Computed values

| Crystal | Case | Theory | Remark | ¹⁷O Fermi contact term [MHz] | ¹⁷O hyperfine coupling A_xx (smallest-magnitude principal value) [MHz] | Principal ¹⁷O HFCC (middle in magnitude) [MHz] | ¹⁷O hyperfine tensor eigenvalue of greatest magnitude [MHz] |
|---|---|---|---|---|---|---|---|
| amorphous InGaZnO4 (cooled at 270 K/ps) | O atom (neighbours Ga at 2.06 Å (which has 5 O), Zn at 2.12 Å (4 O), In at 2.22 Å (5 O), In at 2.41 Å (4 O), In at 2.55 Å (5 O); 5.05 Å from the defect) at an O vacancy holding one H (charge 0; as H on metal; the missing O was bonded to 1 In, 1 Ga and 1 Zn; nearest metals Zn at 1.4 Å, Ga at 2.0 Å, In at 3.0 Å, In at 3.2 Å and Ga at 3.3 Å) | LAK on r2SCAN geometries | not checked against measurements; a learned potential made the glass; it may ionize in a larger cell; this form is never the stable one in HSE06 | -91.0 | -76.0 | -76.0 | -120 |
| Ga2O3 (amorphous) | O atom (neighbours Ga at 1.84 Å (which has 4 O), Ga at 1.86 Å (3 O), Ga at 2.13 Å (5 O); 3.26 Å from the defect) at an O vacancy (charge +1; the missing O was bonded to 2 Ga; nearest metals Ga at 1.8 Å, Ga at 1.9 Å, Ga at 2.6 Å, Ga at 3.6 Å and Ga at 3.6 Å) | r2SCAN | not checked against measurements; a learned potential made the glass; the structure isn't a minimum in HSE06; this form is never the stable one in HSE06 | -17.7 | -10.0 | -10.3 | -32.9 |
| amorphous In-Zn oxide (In:Zn = 1:1) | O atom (neighbours Zn at 1.99 Å (which has 4 O), Zn at 2.07 Å (4 O), In at 2.18 Å (6 O), In at 2.26 Å (4 O); 2.71 Å from the defect) at an O vacancy (charge +1; the missing O was bonded to 2 In and 1 Zn; nearest metals In at 2.0 Å, Zn at 2.1 Å, In at 2.2 Å, In at 3.1 Å and In at 3.3 Å) | r2SCAN | not checked against measurements; a learned potential made the glass; it may ionize in a larger cell; this form is never the stable one in HSE06 | -43.7 | -32.4 | -32.6 | -66.0 |
| amorphous In-Zn-O with In:Zn = 1:5 | O atom (neighbours Zn at 1.97 Å (which has 4 O), Zn at 2.05 Å (4 O), Zn at 2.07 Å (4 O), In at 2.18 Å (3 O); 2.74 Å from the defect) at an O vacancy holding one H (charge 0; as H on metal; the missing O was bonded to 1 In and 2 Zn; nearest metals In at 1.7 Å, Zn at 2.2 Å, Zn at 2.5 Å, Zn at 2.6 Å and Zn at 3.1 Å) | LAK on r2SCAN geometries | not checked against measurements; a learned potential made the glass; this form is never the stable one in HSE06 | -34.3 | -21.3 | -21.4 | -60.3 |
| amorphous In-Ga-Zn-O (In:Ga:Zn = 1:2:1) | O atom (neighbours Ga at 1.84 Å (which has 4 O), Zn at 2.06 Å (4 O), In at 2.25 Å (6 O); 2.88 Å from the defect) at interstitial H (charge 0; as H on metal; nearest metals Zn at 1.6 Å, Ga at 2.6 Å, Zn at 3.2 Å, Ga at 3.4 Å and In at 3.4 Å) | LAK on r2SCAN geometries | a learned potential made the glass; the structure isn't a minimum in HSE06; this form is never the stable one in HSE06 | -34.1 | -19.3 | -19.7 | -63.3 |
| amorphous In-Ga-Zn-O (In:Ga:Zn = 2:3:1) | O atom (neighbours Ga at 1.83 Å (which has 4 O), In at 1.98 Å (5 O), In at 2.13 Å (6 O); 1.99 Å from the defect) at an O vacancy (charge +1; the missing O was bonded to 1 In, 1 Ga and 2 Zn; nearest metals Zn at 1.9 Å, Zn at 1.9 Å, Ga at 2.0 Å, In at 2.4 Å and In at 3.3 Å) | HSE06 on r2SCAN geometries | not checked against measurements; a learned potential made the glass; the structure isn't a minimum in HSE06; this form is never the stable one in HSE06 | -29.8 | -19.9 | -20.3 | -49.2 |
| amorphous In-Ga-O with In:Ga = 1:1 | O atom (neighbours Ga at 1.89 Å (which has 4 O), Ga at 1.95 Å (4 O), Ga at 2.00 Å (5 O); 2.4 Å from the defect) at an O vacancy holding two H (charge +1; as H2; the missing O was bonded to 3 Ga; nearest metals Ga at 1.8 Å, Ga at 2.2 Å, Ga at 2.3 Å, Ga at 3.3 Å and In at 3.4 Å) | LAK on r2SCAN geometries | not checked against measurements; a learned potential made the glass; it may ionize in a larger cell; this form is never the stable one in HSE06 | -56.5 | -50.3 | -50.5 | -68.8 |